- RuCl2(CO)2 on the (0001) surface of ruthenium precovered with 9.8 oxygen atoms per nm², A = 1.02 nm²: optB88-vdW//rev-vdW-DF2 (remark: the same calculation in rev-vdW-DF2 missed its lab check on clean surfaces) E_f [Ru(s)/CH4(g)/H2O(g)/HCl(g)/H2(g) references] 1.91 eV, coverage-induced change in adsorption energy from the clean surface (positive if weaker) 2.34 eV